defect chalcopyrite MnGa2S4 by r2SCAN meta-GGA -> formation energy -0.92 eV atom⁻¹
Co3Al2B2 (Cmmm) by r2SCAN meta-GGA -> formation energy -0.34 eV atom⁻¹
Ti8C3N2 (R-3m) by r2SCAN meta-GGA -> formation energy -1.18 eV atom⁻¹
Sc4Cu2O (I4/mmm) by r2SCAN meta-GGA -> formation energy -0.99 eV atom⁻¹
Ag2GeTeS2 (Cc) by r2SCAN meta-GGA -> formation energy -0.20 eV atom⁻¹
Tm5TaN6 (C2/m) by r2SCAN meta-GGA -> formation energy -1.99 eV atom⁻¹
umangite (Cu3Se2) by DFT (PBEsol) -> formation energy -0.13 eV atom⁻¹ [observed: formation enthalpy -96.8 kJ/mol (298.15 K, mean of direct synthesis calorimetry and electrochemical cell results)]
PtAg2 (P-3m1) by r2SCAN meta-GGA -> formation energy -0.01 eV atom⁻¹